First-principles data

CdMg₂ZnS₃Se (Cm, monoclinic), biaxially strained by +1.2% in the (001) plane | GLLB-SC | mean electron mass 0.23 electron masses
Hf₂ZrS₃Se₃, nanosheet, +1% uniaxial strain along the shortest lattice vector | DFT (PBEsol) | lattice constant a 3.700 Å | lattice constant b 18.97 Å | mean distance to the nearest neighbour 2.567 Å | height between the outermost atoms 3.182 Å | shortest distance from Hf to its first shell of neighbours 2.509 Å | longest distance from Hf to its first shell of neighbours 2.666 Å
Cu₃Al intermetallic (Pmmn, orthorhombic), biaxially strained by +0.5% in the (010) plane | DFT (PBE) | density of states within about 0.2 eV of the Fermi level 0.332 states/eV per atom | energy relative to the unstrained cell 0.273 meV/atom | mean in-plane stress, positive in tension 1.131 GPa
Nb2TiO6 (P-3m1) | DFT (PBEsol) | lattice constant a 3.505 Å | lattice constant c 8.304 Å | density 6.197 g/cm³ | mean distance to the nearest neighbour 2.074 Å
GeSiN₂O (Cm, monoclinic), biaxially strained by -0.8% in the (100) plane | PET-MAD-S 1.6+D3(BJ) (machine-learned potential) | volume 12 Å³ per atom
TaMoS₂Se₂ (P6̄m2, hexagonal) | DFT (PBE) | density of states within about 0.2 eV of the Fermi level 0.441 states/eV per atom
HfSSe (P21/m), +0.8% uniaxial strain along [001] | PBE+D3(BJ) | volume 23 Å³ per atom
Ga₂NP (P4̄m2, tetragonal), -1.2% uniaxial deformation along [100] | optB88-vdW | volume 16 Å³ per atom